Computed values

crystal, functional, remark, "diffusion activation energy along [310], including any defect formation [eV]", "diffusion activation energy along [-130], including any defect formation [eV]", "activation energy difference relative to bulk diffusion, along the easiest direction [eV]", "activation enthalpy of s·δ·D_gb relative to volume diffusion, lowest-energy direction [eV]"
Ni diffusion along the Σ5 (001) twist grain boundary in fcc Cu, RPBE, the same calculation in r2SCAN missed its lab check; may depend on the cell's width, 0.86, 0.86, -1.12, -1.11